First-principles data

We ran transition-state theory on rev-vdW-DF2//r2SCAN+rVV10 on the reaction Mo(cht)(CO)3 → Mo(cht)(CO)2* + CO* (and then CO leaves to the gas; Mo(cht)(CO)3 = tricarbonyl(cycloheptatriene)molybdenum) at a full inhibitor layer of ethanol (bound by EtOH → C2H5O* + ½ H2; 6.7 per nm²), less one molecule per cell, on bare TiN(100) (1.78 nm² cell, gas at 10 Pa) (remark: not checked against measurements; from a constrained structure, not a true saddle; with estimated vibrations) and found that its log10 of the net rate per site in s⁻¹, ignoring competing reactions (150 °C) is -20.3, its log10 of the net rate per site in s⁻¹, ignoring competing reactions (250 °C) is -17.0 and its log10 of the net rate per site in s⁻¹, ignoring competing reactions (350 °C) is -14.8. When the reaction [C4H9S]* + ZnEt2 → Et* + [C4H9S]ZnEt (ZnEt2 = diethylzinc) at a full inhibitor layer of butanethiol (bound by BuSH + OH* → C4H9S* + H2O; 3.3 per nm²) on amorphous HfO2 with 6.7 OH per nm² (1.19 nm² cell) is calculated with rev-vdW-DF2//r2SCAN+rVV10 (remark: not checked against measurements; from a constrained structure, not a true saddle; one patch of a glass that a learned potential made; the constraint may raise the top), the transition-state energy (relative to the separated reactants) is 0.32 eV and the activation barrier (from the adsorbed state) is 0.76 eV.